DFT results

ferric titanate (P-1) / r²SCAN / bulk elastic modulus: 131 GPa
NdScSb (I4/mmm) / r2SCAN+rVV10 / ΔHf: -1.04 eV/atom
Pd2Au3In3 (P4/mmm), (110) surface / RPBE (remark: relaxed again to a volume 8% larger than its try's) / ΔE_CO* (RPBE): -0.40 eV / ΔE_COOH* (RPBE): 0.13 eV / RPBE adsorption energy difference (CO minus COOH): -0.53 eV
TbBi₂O₄Br (P4/mmm) / r2SCAN+D4 / crystallographic density Dx: 8.67 g/cc / E_compound − E_competing phases: -86 meV/atom